* bare (001) surface of monoclinic HfO2, surface Hf atom (bonded to 6 O, and to F of the adsorbate; 1.1 Å below the adsorbate-free surface's top heavy atom) beside reacted MoF6 (split into F4Mo (on Hf and O) and 2 × F (on Hf)), θ = 0.95 nm⁻²: r²SCAN ΔSCF on r²SCAN+rVV10 geometries (remark: its lab check passed, but had no case like this; the surface is metastable, as it has a lower form; its calibration, in a metal, may not carry over; other products may be lower; less sure for a transition metal in a compound) core-level Hf 4f7/2 binding energy (from the vacuum level of the adsorbate-free surface, calibrated to one measured line) 22.10 eV